At the DFT-PBEsol level, silver replacing niobium in layered NbLiO2 (1 in 8) (remark: doubtful: the moment doesn't fit the electron count, so bands are partly filled on this k-mesh) shows a net μ_spin per cell of 0.831 Bohr magnetons and a largest single-site spin moment (m_max) of 0.112 Bohr magnetons.